| Compound | Space group | Method | Remark | Magnetic moment [μB per atom] |
|---|---|---|---|---|
| rhombohedral InTlSe2 | R-3m | r2SCAN meta-GGA | - | 0.00 |
| trigonal Al2CoTe4 | P-3m1 | r²SCAN+rVV10 | the magnetic order is undecided | 0.14 |
| tetragonal HgNa4Te2 | P4/mmm | r²SCAN+rVV10 | - | 0.00 |
| trigonal Th2KTe2Se | P-3m1 | DFT (PBEsol) | - | 0.00 |
| triclinic W4Bi11LuTe4O42 | P1 | r²SCAN+U | - | 0.00 |
| rhombohedral Ni15O16 | R-3m | r2SCAN meta-GGA | the magnetic order is undecided | 0.00 |
| monoclinic MoLi48O22N | Pm | r2SCAN meta-GGA | - | 0.00 |
| PrPt | Pnma | r2SCAN meta-GGA | 4f moments left out | 0.00 |
| monoclinic La5Ge3 | C2/m | r2SCAN meta-GGA | the magnetic order is undecided | 0.00 |
| Mo2GaSi3 | P4mm | r2SCAN meta-GGA | - | 0.00 |
| hexagonal Ti5GeSb3 | P6_3/mcm | DFT (PBEsol) | - | 0.00 |
| monoclinic K19BaOC8N16F3 | Cm | r²SCAN+rVV10 | - | 0.00 |